Compound & Space group & Method & Lattice constant a [Å] & Lattice constant b [Å] & Lattice constant c [Å] \\
\hline
In7As4Sb3 & P1 & r²SCAN & 7.710 & 11.76 & 11.80 \\